Simulation summary

Crystal	Symmetry	System	Method	DOS near E_F (about ±0.4 eV) [states/eV per atom]
D022 TaAl3	-	Be-for-Al substitution (site 1 of 2), x_Be = 16.7%	DFT-LDA	0.283
YPt2Zn	P4/mmm	neutral Pt vacancy, 32 atoms/cell	OFR2	0.287